DFT results

r2SCAN predicts that triclinic Ba₂Sr₂Hf₃ZrO₁₂ in P1̄, no. 2 has an energy of mixing from BaSrHf2O6 and BaSrZr2O6 in the Cmcm structure of 0.407 meV/atom.